First-principles data

TASK predicts that an O vacancy near the interface of SiO2 on 4H-SiC(1-100) (4.4 Å into the amorphous SiO2 from interface 1, at a site bonded to 2 Si) (remark: one site in one model; the same calculation in HSE06 missed its lab check) has a defect level (+2/0) above E_V of 4H-SiC of 0.17 eV.